First-principles data

We ran ωB97M-V/C-PCM//B3LYP-D4 on the aqueous SiHF$_{2}$-H + OH⁻ reaction (Si-H bond broken) (explicit solvation by 3 further H2O, 1 mol dm⁻³ etchant, associative mechanism as an alternative to the lowest route found) (remark: this method missed its lab check; rough, as a constrained structure stands in for a saddle) and found that its Gibbs free energy barrier at 25 °C (largest rise from the reactants or any preceding minimum) is 88.3 kJ/mol.

When the aqueous cleavage of the Zn-O bond of Zn(OH)(H2O)2-OIn(OH)2(H2O) (a cluster model of an oxide of In, Ga, Zn or Sn, such as IGZO or ITO) by HF with H3O⁺ (3 further explicit waters, etchant at 1 mol/L, its parts already together, a path on which the metal first binds the new group) is calculated with ωB97M-V/C-PCM//B3LYP-D4 (remark: this method missed its lab check; the metal has fewer neighbors than in many solids, so may react far more easily than its film; the metal may hold too few waters; ωB97M-V's barriers on metals are below measured ones; forms with a further bridge, which can be much lower, were left out), the Gibbs free energy barrier at 25 °C (largest rise from the reactants or any preceding minimum) is 51.2 kJ/mol and the log10(k$_{Eyring}$/s⁻¹) per bond at 25 °C with 1 mol/L pre-associated etchant is 3.8.

When the Si-N cleavage reaction in silicon nitride wet etching by aqueous HF$_{2}$⁻ (model cluster Si(NH$_{2}$)$_{2}$F-NHSiH$_{3}$) (explicit solvation by 2 further H2O, 1 mol dm⁻³ etchant, associative mechanism as an alternative to the lowest route found) is calculated with ωB97M-V/SMD//B3LYP-D4 (remark: this method missed its lab check; ωB97M-V's Si-N barriers are far below those from measured etch rates), the Gibbs free energy barrier at 25 °C (largest rise from the reactants or any preceding minimum) is 67.6 kJ/mol.

When hydrolytic Si–O bond scission of Si(OH)$_{3}$-OH by H$_{3}$O⁺ in aqueous acid (3 additional explicit water molecules, 1 M etchant, associative mechanism) is calculated with LC-ωPBE-D3(BJ)/SMD//B3LYP-D4 (remark: this method missed its lab check; probably too high, as the hydronium must stay beside the bond), the Gibbs free energy barrier at 25 °C (largest rise from the reactants or any preceding minimum) is 69.1 kJ/mol and the base-10 logarithm of the per-bond Eyring rate in s⁻¹ at 25 °C and an etchant concentration of 1 mol L⁻¹ is 0.7.